DFT results

We ran ωB97M-V without VV10//ωB97X-D3(BJ) on gaseous Ti(NHMe)4 (name: tetrakis(methylamido)titanium) (remark: not checked against measurements) and found that its isotropic static electronic polarizability is 19.3 Å^3.
When gaseous AuMe(PMe3) (name: methyl(trimethylphosphine)gold) is calculated with ωB97M-V without VV10//ωB97X-D3(BJ) (remark: not checked against measurements), the isotropic static electronic polarizability is 16.9 Å^3.
We ran ωB97M-V without VV10//ωB97X-D3(BJ) on gaseous Cu(acac)2 (name: bis(acetylacetonato)copper) (remark: not checked against measurements) and found that its isotropic static electronic polarizability is 25.3 Å^3.
We ran ωB97M-V without VV10//ωB97X-D3(BJ) on gaseous Ge(OH)2 (name: dihydroxogermanium) (remark: not checked against measurements) and found that its isotropic static electronic polarizability is 6.01 Å^3.
We ran ωB97M-V without VV10//ωB97X-D3(BJ) on gaseous HfCl2(NH2) (name: amidodichlorohafnium) (remark: not checked against measurements) and found that its isotropic static electronic polarizability is 12.4 Å^3.
When gaseous Ir(thd) (name: (2,2,6,6-tetramethyl-3,5-heptanedionato)iridium) is calculated with ωB97M-V without VV10//ωB97X-D3(BJ) (remark: not checked against measurements), the isotropic static electronic polarizability is 28.3 Å^3.
We ran ωB97M-V without VV10//ωB97X-D3(BJ) on gaseous P(OMe)3 (name: trimethoxyphosphine) (remark: not checked against measurements) and found that its isotropic static electronic polarizability is 11.4 Å^3.
We ran ωB97M-V without VV10//ωB97X-D3(BJ) on gaseous SiCl2(py) (name: dichloro(pyridine)silicon) (remark: not checked against measurements) and found that its isotropic static electronic polarizability is 18.6 Å^3.
When gaseous Ga(MeCp)Me2 (name: dimethyl(methylcyclopentadienyl)gallium) is calculated with ωB97M-V without VV10//ωB97X-D3(BJ) (remark: not checked against measurements), the isotropic static electronic polarizability is 18.4 Å^3.
When gaseous SnMe3(OAc) (name: (acetato)trimethyltin) is calculated with ωB97M-V without VV10//ωB97X-D3(BJ) (remark: not checked against measurements), the isotropic static electronic polarizability is 16.0 Å^3.
When gaseous Pb(OH)2 (name: dihydroxolead) is calculated with ωB97M-V without VV10//ωB97X-D3(BJ) (remark: not checked against measurements), the isotropic static electronic polarizability is 7.51 Å^3.
When gaseous PBr2 (name: phosphorus dibromide) is calculated with ωB97M-V without VV10//ωB97X-D3(BJ) (remark: not checked against measurements), the isotropic static electronic polarizability is 10.6 Å^3.
We ran ωB97M-V without VV10//ωB97X-D3(BJ) on gaseous GaH2F (name: fluorodihydridogallium) (remark: not checked against measurements) and found that its isotropic static electronic polarizability is 4.33 Å^3.
We ran ωB97M-V without VV10//ωB97X-D3(BJ) on gaseous SnH3(NH2) (name: amidotrihydridotin) (remark: not checked against measurements) and found that its isotropic static electronic polarizability is 7.62 Å^3.
We ran ωB97M-V without VV10//ωB97X-D3(BJ) on gaseous SnCl3(OPh) (name: trichloro(phenoxo)tin) (remark: not checked against measurements) and found that its isotropic static electronic polarizability is 22.4 Å^3.
We ran ωB97M-V without VV10//ωB97X-D3(BJ) on gaseous Ta(tBu)Cl4 (name: (tert-butyl)tetrachlorotantalum) (remark: not checked against measurements) and found that its isotropic static electronic polarizability is 22.5 Å^3.
We ran ωB97M-V without VV10//ωB97X-D3(BJ) on gaseous Si(NMe2)3 (name: tris(dimethylamido)silicon) (remark: not checked against measurements) and found that its isotropic static electronic polarizability is 20.5 Å^3.
We ran ωB97M-V without VV10//ωB97X-D3(BJ) on gaseous AsH2Me (name: methylarsine) (remark: not checked against measurements) and found that its isotropic static electronic polarizability is 7.15 Å^3.
We ran ωB97M-V without VV10//ωB97X-D3(BJ) on gaseous ZnEt(OH) (name: ethyl(hydroxo)zinc) (remark: not checked against measurements) and found that its isotropic static electronic polarizability is 8.16 Å^3.
When gaseous RuBr2(CO)4 (name: dibromotetracarbonylruthenium) is calculated with ωB97M-V without VV10//ωB97X-D3(BJ) (remark: not checked against measurements), the isotropic static electronic polarizability is 20.4 Å^3.
When gaseous AlHI (name: hydridoiodoaluminium) is calculated with ωB97M-V without VV10//ωB97X-D3(BJ) (remark: not checked against measurements), the isotropic static electronic polarizability is 10.9 Å^3.
We ran ωB97M-V without VV10//ωB97X-D3(BJ) on gaseous ZrCl2(OH) (name: dichloro(hydroxo)zirconium) (remark: not checked against measurements) and found that its isotropic static electronic polarizability is 11.5 Å^3.
We ran ωB97M-V without VV10//ωB97X-D3(BJ) on gaseous Zn(O2CH) (name: (formato)zinc) (remark: not checked against measurements) and found that its isotropic static electronic polarizability is 7.46 Å^3.
When gaseous YCl2(NEtMe) (name: dichloro(ethylmethylamido)yttrium) is calculated with ωB97M-V without VV10//ωB97X-D3(BJ) (remark: not checked against measurements), the isotropic static electronic polarizability is 16.9 Å^3.
When gaseous GeMe2Br2 (name: dibromodimethylgermane) is calculated with ωB97M-V without VV10//ωB97X-D3(BJ) (remark: not checked against measurements), the isotropic static electronic polarizability is 14.8 Å^3.
We ran ωB97M-V without VV10//ωB97X-D3(BJ) on gaseous InH2(NHMe) (name: dihydrido(methylamido)indium) (remark: not checked against measurements) and found that its isotropic static electronic polarizability is 9.21 Å^3.
When gaseous Rh(CO)(NO) (name: carbonyl(nitrosyl)rhodium) is calculated with ωB97M-V without VV10//ωB97X-D3(BJ) (remark: not checked against measurements), the isotropic static electronic polarizability is 10.0 Å^3.
We ran ωB97M-V without VV10//ωB97X-D3(BJ) on gaseous IrO2Br (name: bromodioxoiridium) (remark: not checked against measurements) and found that its isotropic static electronic polarizability is 9.38 Å^3.
We ran ωB97M-V without VV10//ωB97X-D3(BJ) on gaseous ZrCpCl3 (name: trichloro(cyclopentadienyl)zirconium) (remark: not checked against measurements) and found that its isotropic static electronic polarizability is 19.5 Å^3.
We ran ωB97M-V without VV10//ωB97X-D3(BJ) on gaseous Te(SiMe3)2 (name: bis(trimethylsilyl)tellurium) (remark: not checked against measurements) and found that its isotropic static electronic polarizability is 25.6 Å^3.
We ran ωB97M-V without VV10//ωB97X-D3(BJ) on gaseous WCpH2 (name: (cyclopentadienyl)dihydridotungsten) (remark: not checked against measurements; a ground state's spin is unsure) and found that its isotropic static electronic polarizability is 14.3 Å^3.
We ran ωB97M-V without VV10//ωB97X-D3(BJ) on gaseous La(iPr-fmd) (name: (N,N'-diisopropylformamidinato)lanthanum) (remark: not checked against measurements; a ground state's spin is unsure) and found that its isotropic static electronic polarizability is 45.6 Å^3.